formula  symmetry  method  density of states at the Fermi level [per eV per atom]
CoNiPd2  P4/mmm  DFT-r2SCAN  1.20
cubic NbNiCuIn  F-43m  DFT-r2SCAN  0.54